Simulation summary

1. gaseous CHCl2I, name: dichloroiodomethane: ωB97X-D3(BJ) C partial atomic charge (Hirshfeld) -0.04 e, H partial atomic charge (Hirshfeld) 0.07 e, Hirshfeld charge q(Cl) per atom -0.03 e, I partial atomic charge (Hirshfeld) 0.02 e
2. gaseous HNC, name: hydrogen isocyanide: ωB97X-D3(BJ) C partial atomic charge (Hirshfeld) -0.06 e, stockholder (Hirshfeld) charge on the NH group 0.06 e
3. gaseous CCl2I2⁻, doublet, anion of: dichlorodiiodomethane: ωB97X-D3(BJ) C partial atomic charge (Hirshfeld) -0.13 e, Hirshfeld charge q(Cl) per atom -0.10 e, lowest I Hirshfeld atomic charge -0.54 e, max. Hirshfeld charge on one I atom -0.12 e, Hirshfeld spin density on C 0.39, Hirshfeld ρs per Cl atom 0.06
4. gaseous CH2I⁻, singlet, anion of: iodomethyl radical: ωB97X-D3(BJ) C partial atomic charge (Hirshfeld) -0.50 e, Hirshfeld charge q(H) per atom -0.04 e, I partial atomic charge (Hirshfeld) -0.42 e
5. gaseous CCl2Br, name: bromodichloromethyl radical: ωB97X-D3(BJ) C partial atomic charge (Hirshfeld) -0.05 e, Hirshfeld charge q(Cl) per atom 0.01 e, Br partial atomic charge (Hirshfeld) 0.03 e, Hirshfeld spin density on C 0.60, Hirshfeld ρs per Cl atom 0.14, Hirshfeld spin density on Br 0.12
6. gaseous CCl3Br⁻, doublet, anion of: bromotrichloromethane: ωB97X-D3(BJ) C partial atomic charge (Hirshfeld) -0.08 e, Hirshfeld charge q(Cl) per atom -0.10 e, Br partial atomic charge (Hirshfeld) -0.63 e, Hirshfeld spin density on C 0.48, Hirshfeld ρs per Cl atom 0.07, Hirshfeld spin density on Br 0.30
7. gaseous CI⁻, triplet, anion of: iodomethylidyne radical: ωB97X-D3(BJ) C partial atomic charge (Hirshfeld) -0.56 e, I partial atomic charge (Hirshfeld) -0.44 e, Hirshfeld spin density on C 1.79, Hirshfeld spin density on I 0.20